Calculated properties

r2SCAN gives fcc Rh Σ5 (001) twist grain boundary containing Zr (A = 0.72 nm² per solute) (remark: not checked against measurements) a free surface segregation energy E_seg (bulk Rh substitutional reference, most stable site on either fracture surface, exothermic negative) of -0.43 eV.

r2SCAN predicts that Ni at the Rh/β-Si₃N₄ coincidence phase boundary, (111) plane of Rh against (0001) plane of β-Si₃N₄ (area per solute 1.56 nm², supercell with 25:3 surface cells, rotation angle 30°, in-plane strains in Si₃N₄ of 2% and 2%) (remark: not checked against measurements; an idealized interface, with no sites tried inside the Si3N4; the host has moments that may be an artifact; includes a transfer of charge that parted faces wouldn't have) has an E_seg^FS, solute from a bulk substitutional site in Rh to the Si₃N₄ fracture surface (negative = binding) of 0.47 eV.